Calculated properties

We ran r2SCAN with HSE06 band edges on a Nb_{Hf} center in Ca2Al2Hf2O9 (Pbcn, No. 60) and found that its zero phonon line (hole capture at charge 0) is 4.43 eV, its relaxation energy (hole capture at charge 0) is 1.21 eV, its mean phonon energy (hole capture at charge 0) is 76 meV, its emission peak if radiative (hole capture at charge 0) is 3.22 eV and its emission width at 300 K (hole capture at charge 0) is 0.75 eV. When a Ti_{i} center in Ge is calculated with HSE, the zero phonon line (electron capture at charge +2) is 0.57 eV, the relaxation energy (electron capture at charge +2) is 0.06 eV, the emission peak if radiative (electron capture at charge +2) is 0.51 eV and the emission width at 300 K (electron capture at charge +2) is 0.13 eV. We ran r2SCAN with HSE06 band edges on a Sn_{Bi} center in Bi6SeO12 (R-3, No. 148) and found that its zero phonon line (hole capture at charge -1) is 2.87 eV, its relaxation energy (hole capture at charge -1) is 1.98 eV, its mean phonon energy (hole capture at charge -1) is 28 meV, its lower bound on the Huang Rhys factor (hole capture at charge -1) is 71.2, its classical barrier to nonradiative capture (hole capture at charge -1) is 0.10 eV and its emission peak if radiative (hole capture at charge -1) is 0.90 eV. When a W_{La} center in RbLaW2O8 (C2/m, No. 12) is calculated with r2SCAN with HSE06 band edges, the zero phonon line (hole capture at charge +2) is 3.06 eV, the relaxation energy (hole capture at charge +2) is 0.99 eV, the mean phonon energy (hole capture at charge +2) is 75 meV, the lower bound on the Huang Rhys factor (hole capture at charge +2) is 13.2, the classical barrier to nonradiative capture (hole capture at charge +2) is 1.08 eV and the emission peak if radiative (hole capture at charge +2) is 2.07 eV. When a Cu_{In} center in CuAu-type CuInS2 is calculated with HSE, the zero phonon line (hole capture at charge -2) is 0.82 eV, the relaxation energy (hole capture at charge -2) is 0.09 eV, the emission peak if radiative (hole capture at charge -2) is 0.74 eV and the emission width at 300 K (hole capture at charge -2) is 0.16 eV. We ran r2SCAN with HSE06 band edges on an O_{i} center in WSb2O6 (P-1, No. 2) (remark: further charges may be stable) and found that its zero phonon line (electron capture at charge +2) is 1.73 eV, its relaxation energy (electron capture at charge +2) is 0.92 eV, its mean phonon energy (electron capture at charge +2) is 54 meV, its lower bound on the Huang Rhys factor (electron capture at charge +2) is 16.9, its classical barrier to nonradiative capture (electron capture at charge +2) is 0.18 eV and its emission peak if radiative (electron capture at charge +2) is 0.82 eV. We ran DD-RSH-CAM on a V_{O} center in cubic Y2O3 and found that its zero phonon line (hole capture at charge +1) is 4.03 eV. We ran r2SCAN with HSE06 band edges on a Cl_{O} center in TiGeO4 (Cmmm, No. 65) (site multiplicity 4, Wyckoff letter h, frac. coords 0.2 0 0.5) (remark: further charges may be stable) and found that its zero phonon line (hole capture at charge 0) is 2.75 eV, its relaxation energy (hole capture at charge 0) is 0.70 eV, its mean phonon energy (hole capture at charge 0) is 75 meV, its lower bound on the Huang Rhys factor (hole capture at charge 0) is 9.3, its classical barrier to nonradiative capture (hole capture at charge 0) is 1.51 eV and its emission peak if radiative (hole capture at charge 0) is 2.05 eV. When an Al_{i} center in GaAlP2 (P-4m2, No. 115) is calculated with r2SCAN with HSE06 band edges (remark: further charges may be stable), the zero phonon line (electron capture at charge +3) is 1.39 eV, the relaxation energy (electron capture at charge +3) is 0.07 eV, the emission peak if radiative (electron capture at charge +3) is 1.32 eV and the emission width at 300 K (electron capture at charge +3) is 0.15 eV. We ran r2SCAN with HSE06 band edges on a V_{N} center in Ca2NbN3 (C2/c, No. 15) (site (0.14, 0.44, 0.06), multiplicity 8, Wyckoff letter f) (remark: further charges may be stable) and found that its zero phonon line (hole capture at charge +1) is 1.27 eV, its classical barrier to nonradiative capture (hole capture at charge +1) is 0.23 eV and its emission peak if radiative (hole capture at charge +1) is 0.71 eV. We ran r2SCAN with HSE06 band edges on a W_{i} center in La6WO12 (R-3, No. 148) (remark: further charges may be stable) and found that its zero phonon line (hole capture at charge +5) is 2.44 eV, its relaxation energy (hole capture at charge +5) is 1.02 eV, its mean phonon energy (hole capture at charge +5) is 60 meV, its lower bound on the Huang Rhys factor (hole capture at charge +5) is 16.9, its classical barrier to nonradiative capture (hole capture at charge +5) is 0.50 eV and its emission peak if radiative (hole capture at charge +5) is 1.42 eV. We ran r2SCAN with HSE06 band edges on an O_{i} center in orthorhombic CaTiO3 (Pnma, No. 62) (remark: By its imaginary polar vibration the perfect crystal would distort at 0 K, and these numbers are for the undistorted form) and found that its zero phonon line (electron capture at charge +1) is 2.90 eV, its relaxation energy (electron capture at charge +1) is 1.02 eV, its mean phonon energy (electron capture at charge +1) is 64 meV, its lower bound on the Huang Rhys factor (electron capture at charge +1) is 15.8, its classical barrier to nonradiative capture (electron capture at charge +1) is 0.87 eV and its emission peak if radiative (electron capture at charge +1) is 1.89 eV. When a B_{i} center in 2H-WSe2 (P63/mmc, No. 194) is calculated with r2SCAN+rVV10 with HSE06 band edges (remark: further charges may be stable), the zero phonon line (hole capture at charge -1) is 0.81 eV, the relaxation energy (hole capture at charge -1) is 0.24 eV, the mean phonon energy (hole capture at charge -1) is 55 meV, the emission peak if radiative (hole capture at charge -1) is 0.57 eV and the emission width at 300 K (hole capture at charge -1) is 0.30 eV. When a W_{In} center in InP is calculated with HSE, the zero phonon line (hole capture at charge 0) is 1.12 eV, the relaxation energy (hole capture at charge 0) is 0.11 eV, the emission peak if radiative (hole capture at charge 0) is 1.01 eV and the emission width at 300 K (hole capture at charge 0) is 0.18 eV. We ran r2SCAN+rVV10 with HSE06 band edges on V on Te's site in ScVTe2O8 (P21/c) (site 4e at 0.35 0.74 0.28) and found that its zero phonon line (hole capture at charge 0) is 2.06 eV, its relaxation energy (hole capture at charge 0) is 0.95 eV, its mean phonon energy (hole capture at charge 0) is 70 meV, its classical barrier to nonradiative capture (hole capture at charge 0) is 0.32 eV, its emission peak if radiative (hole capture at charge 0) is 1.11 eV and its emission width at 300 K (hole capture at charge 0) is 0.65 eV. We ran r2SCAN with HSE06 band edges on Gd on Zn's site in Zn2SnSiP4 (I-4) (site 2c at 0 0.5 0.25) and found that its zero phonon line (hole capture at charge 0) is 1.73 eV, its relaxation energy (hole capture at charge 0) is 0.08 eV, its emission peak if radiative (hole capture at charge 0) is 1.65 eV and its emission width at 300 K (hole capture at charge 0) is 0.15 eV.